When HfSnO₄ [P2₁/m, No. 11] is calculated with HSE06, the computed electronic band gap is 4.61 eV.